| Formula | Space group | Method | Result |
|---|---|---|---|
| Ta3SeBr4Cl3 | P3m1 | r2SCAN+rVV10 | chlorine electric field gradient (V_zz) -6.14 ×10²¹ V/m²; EFG asymmetry parameter η at the Cl site 0.30; Cl quadrupolar coupling constant C_Q (absolute value) 12.1 MHz; position of the highest-frequency peak in the chlorine NQR spectrum 6.16 MHz |
| Ca-Ir compound Ca2Ir | I4/mcm | DFT (r2SCAN) | mean net atomic charge of Ca from Bader analysis 1.18 e; mean net atomic charge of Ir from Bader analysis -2.35 e |
| Cm6TeO12 | R-3 | DFT (r2SCAN) | pressure coefficient of the band gap dE_g/dP -4.5 meV/GPa; calculated volumetric deformation potential of the energy gap 0.63 eV; calculated V(∂E_g^dir/∂V) 0.55 eV; relative change in magnetic moment per unit volumetric strain, (dM/M)/(dV/V) 0.06; B 139 GPa |
| strontium calcium palladium boride SrCa2Pd7B2 | R-3m | DFT (r2SCAN) | imaginary dielectric function ε_2 (interband only) at 0.5 eV 51; imaginary dielectric function ε_2 (interband only) at 0.75 eV 50; imaginary dielectric function ε_2 (interband only) at 1 eV 41; imaginary dielectric function ε_2 (interband only) at 1.25 eV 36; imaginary dielectric function ε_2 (interband only) at 1.5 eV 23; imaginary dielectric function ε_2 (interband only) at 2 eV 17 |
| Ac1 B4 Ga3 O12 | R32 | DFT (r2SCAN) | hole effective mass in the ab plane 2.7 mₑ; c-axis hole effective mass 17 mₑ |
| La-Au-Ga compound La3Au2Ga3 | Cmcm | DFT (r2SCAN) | reflectivity for light of wavelength 450 nm 48 %; reflectivity for light of wavelength 550 nm 52 %; reflectivity for light of wavelength 633 nm 52 %; reflectivity for light of wavelength 650 nm 52 % |
| barium yttrium telluride BaYTe2 | R-3m | r2SCAN+rVV10 | V/N 34.7 Å³/atom |
| C14H24CuN2O10S4 | P-1 | r2SCAN+rVV10 | stiffness matrix element C45 0.7 GPa; stiffness matrix element C46 1.9 GPa; stiffness matrix element C56 -1.5 GPa |
| Y2Zr24O51 | Pmm2 | DFT (r2SCAN) | mean net atomic charge of Y from Bader analysis 2.17 e; mean net atomic charge of Zr from Bader analysis 2.70 e; mean net atomic charge of O from Bader analysis -1.36 e |
| Ti4Fe3Co | Pmmm | DFT (r2SCAN) | avg. Bader vol. (Ti) 9.8 Å^3; avg. Bader vol. (Fe) 16.4 Å^3; avg. Bader vol. (Co) 16.4 Å^3 |
| Ca3AgAu2 | Cmmm | DFT (r2SCAN) | real part ε_1 of the complex permittivity for 633 nm light -5.8; imaginary part of the dielectric function at 633 nm 8.0 |
| C8H24Cu5N34 | P-1 | r2SCAN+rVV10 | stiffness matrix element C45 -1.6 GPa; stiffness matrix element C46 0.6 GPa; stiffness matrix element C56 -0.7 GPa |
| tantalum indium antimonide Ta6InSb | Pm-3 | DFT (r2SCAN) | g(E_F) 1.24 per eV per atom |
| Au1 Ba1 S1 Sc1 Se2 | Cmcm | DFT (r2SCAN) | S quadrupolar coupling constant C_Q (absolute value) 6.40 MHz; position of the highest-frequency peak in the sulfur NQR spectrum 3.48 MHz |
| Cl2 Cs2 I2 Pu1 | I4/mmm | r2SCAN+rVV10 | density of states at the Fermi level with spin-orbit coupling 0.19 per eV per atom |
| MgPd2Si | Pnma | DFT (r2SCAN) | plasma energy 4.18 eV; rms band velocity at the Fermi level 5.38 ×10⁵ m/s; ρλ 16.0 ×10⁻¹⁶ Ω m²; minimum plasma frequency 4.06 eV; plasma frequency along the direction where it is highest 4.29 eV; resistivity–mean free path product along the best axis 15.0 ×10⁻¹⁶ Ω m² |
| V-W compound V3W | Cmcm | DFT (r2SCAN) | density of states at the Fermi level with spin-orbit coupling 1.08 per eV per atom; cohesive energy with SOC 5.41 eV per atom |
| Cl6 K2 Po1 | P2_1/c | r2SCAN+rVV10 | calculated band gap 3.68 eV |
| MgHf2Pd2 | P4/mbm | DFT (r2SCAN) | density of states at the Fermi level with spin-orbit coupling 0.61 per eV per atom |
| barium lanthanum rhodium antimonide Ba2LaRh4Sb3 | P-4m2 | DFT (r2SCAN) | mean net atomic charge of Ba from Bader analysis 1.24 e; mean net atomic charge of La from Bader analysis 1.27 e; mean net atomic charge of Rh from Bader analysis -0.78 e; mean net atomic charge of Sb from Bader analysis -0.21 e |
| potassium neodymium promethium telluride K2NdPmTe4 | P2/m | r2SCAN+rVV10 | electron density-of-states effective mass 1.2 mₑ; effective conduction band density of states (300 K) 3.2e+19 cm^-3; energy separation to the next conduction band 0.01 eV; hole effective mass m_p* 0.54 mₑ; m_dh* 1.0 mₑ; effective DOS N_v (T = 300 K) 2.6e+19 cm^-3 |
| Cs3NbPoS3 | R3m | r2SCAN+rVV10 | average electron effective mass 1.40 mₑ |
| barium lanthanum protactinium arsenide Ba2LaPaAs4 | P2/m | r2SCAN+SOC | SOC-corrected r2SCAN band gap 0.34 eV |
| MgPdGa5 | P4/mmm | DFT (r2SCAN) | plasma energy 6.90 eV; rms band velocity at the Fermi level 10.3 ×10⁵ m/s; ρλ 11.1 ×10⁻¹⁶ Ω m²; minimum plasma frequency 6.89 eV; plasma frequency along the direction where it is highest 6.90 eV; resistivity–mean free path product along the best axis 10.8 ×10⁻¹⁶ Ω m² |